DFT results

Q: What does AM05 give for the Y-Hf-Zr-Ti compound Y2Hf2Zr3Ti [No. 42]?
A: The density of states N(E) averaged over approximately EF ± 0.4 eV is 1.113 states/eV per atom and the YHfZr2–YHfTi2 mixing energy (Pmm2 endmembers as reference) is 8.628 meV/atom.

Task: estimate the r2SCAN result for Sr2PdAu3Ge4 [C222].
Answer: calculated band gap Eg 0.0 eV